First-principles data

According to HSE06, Rb2ZnF2I2 (#139) has a calculated energy gap of 3.90 eV.

According to PET-OMat-S (machine-learned potential), Hf2Mn4Al3 (P-3m1) has a bulk elastic modulus of 146 GPa.

According to PBEsol, SrIn2SnO6 (#148) (biaxial ε∥ = +0.5%, (0001) plane) has an electron effective mass m* of 0.32 m0.

According to PET-OMat-S (machine-learned potential), Tl2LiMnH6 (P-3m1) (remark: doubtful: it relaxed to a cell whose proportions differ from the given one's by over 8%) has a lowest ω_opt(Γ) (< 0 if imaginary) of 34.15 cm⁻¹.

At the HSE06 level, Al5CoPd3Pt (Pmm2) shows a net magnetic moment μ of 0.15 μB per atom.

According to evGW0@r2SCAN, SeO3 (#114) has a calculated smallest direct gap of 5.940 eV.

According to r2SCAN+D3(BJ), N (#15) (at 6 GPa) has a hole eff. mass (directional harmonic avg.) of 2.944 m0.

At the r2SCAN level, K2AgYb3S6 (#12) shows a mass density of 5.238 g cm⁻³ and a conventional-cell β of 108.1 deg.